Simulation summary

Formula  Symmetry  Case  Theory  Remark  Change in work of separation per Mn solute atom vs. the undoped crystal, without surface relaxation [eV]  σ<sub>max</sub> of the rigid traction–separation curve (estimated at the r²SCAN peak position) [GPa]  Relative change in cohesive strength vs. the pure crystal (estimated at the r2SCAN peak-stress separation) [%]
Cu  Fm-3m  cleavage through a sheet of Mn on Cu sites in the (111) plane, 9.04 Mn per nm² or 1 per 2 primitive cells of the plane, neutral cell, cut between atomic planes 2.06 Å apart  RPBE on rescaled r²SCAN geometries  not checked against measurements  0.11  18.1  4.6